Simulation summary

| formula | system | method | remark | result |
|---|---|---|---|---|
| gas-phase abstraction Pt(MeCp)(CH3)3 + NH2 → Pt(cyclo[C(CH2)CHCHCHCH])(CH3)3 + NH3 | - | ωB97M-V//ωB97X-D3(BJ) | this method missed its lab check on activation energies | enthalpic barrier at 298 K from infinitely separated reactants along the doublet reaction path 28.1 kJ mol⁻¹ |
| amorphous In-Ga oxide (In:Ga = 1:1) | In atom (bonded to 6 O; 2.70 Å from the defect) at interstitial H (charge -1; as a hydroxyl; nearest metals Ga at 2.4 Å, Ga at 2.5 Å, In at 2.7 Å, In at 2.7 Å and Ga at 2.7 Å) | LAK on r²SCAN geometries | such values missed their lab check, which had only other elements; a learned potential made the glass; metals trap two of the electrons, and in HSE06 such forms are almost never as stable as charge +1; includes a lasting rearrangement of the glass | ¹¹⁵In NQCC (C_Q) -362 MHz |
| amorphous InGaZnO₄ with 6.9 OH groups/nm² | Mo atom (in ClMoO2; bonded to 2 O and Cl, and to 2 O of the surface) of the adsorbed product of the step O-H* + MoO2Cl2 → O-MoO2Cl* + HCl, coverage 0.86 per nm² | r²SCAN+rVV10 | one small patch, and a learned potential made the glass; the surface is metastable, as it has a lower form; the product may have lower forms | shortest Mo-O bond distance 1.70 Å; distance from Mo to its farthest bonded O neighbor 1.71 Å; internuclear distance of the molybdenum-chlorine bond 2.34 Å; shortest Mo–O_surf bond distance 1.83 Å; longest Mo–O(surf) bond length 2.39 Å; height z (z = 0 at the top heavy atom of the adsorbate-free surface) -0.1 Å |
| (001)-oriented SrRuO₃/P4mm-PbTiO₃/SrRuO₃ heterostructure with RuO₂-terminated electrodes under short-circuit boundary conditions | 25 cation planes thick, ending in PbO, cubic perovskite SrRuO3 strained to fit the film, abrupt single-domain model | RPBE on r²SCAN+rVV10 geometries | the same calculation in HSE06 missed its lab check; carriers spilled into the film in r2SCAN+rVV10, so barriers and fields reflect a pinned band edge, not the interface | electron Schottky barrier height with polarization pointing away from the interface 1.13 eV; electron Schottky barrier height with polarization pointing toward the interface -0.13 eV; hole Schottky barrier height with polarization pointing away from the interface 0.61 eV; hole SBH at the interface on the head side of the polarization vector 1.87 eV |